Simulation summary

r2SCAN meta-GGA gives 121Sb Mössbauer spectroscopy of Sc4SbAsSe2 (P2/m) a Sb isomer shift δ (vs. InSb) of 1.52 mm/s, a signed quadrupole coupling constant (QCC) of Sb of -0.49 mm/s, an EFG Vzz (Sb) of 1.12 ×10²¹ V/m² and an antimony electric field gradient (EFG) asymmetry parameter of 0.87.